Simulation summary

## a Ga vacancy with added H near the interface of amorphous HfO2 on amorphous InGa3Zn2O8, 3.0 Å into the amorphous InGa3Zn2O8 from interface 1
HSE06 results
remark: one site in one model; the glass itself may hold the carrier; the passivant doesn't stay bonded at the defect; the defect moves or rebonds away from this site; includes a wider rearrangement of the stack; its depth differs with its charge; this method missed its lab check
(+3/+1) charge transition level above the a-InGa3Zn2O8 VBM: 0.99 eV

## tungsten on the gallium site near the interface of a-Al2O3 on a-InGa3Zn2O8, 6.3 Å into the amorphous InGa3Zn2O8 from interface 1
TASK results
remark: one site in one model; the glass itself may hold the carrier; the same calculation in HSE06 missed its lab check
(+2/+1) charge transition level above the a-InGa3Zn2O8 VBM: 2.53 eV